Simulation summary

[r²SCAN+rVV10] monoclinic Mg(IO3)2·4H2O (space group P21/c): average Bader volume per Mg atom = 4.6 Å^3, average Bader volume per H atom = 1.6 Å^3, average Bader volume per I atom = 17.7 Å^3, average Bader volume per O atom = 16.5 Å^3